rhombohedral La6UO12 (lanthanum uranium oxide) (R-3), +1.5% biaxial strain in the (0001) plane by DFT (PBEsol) (remark: doubtful) -> hole eff. mass (directional harmonic avg.) 3.335 m_e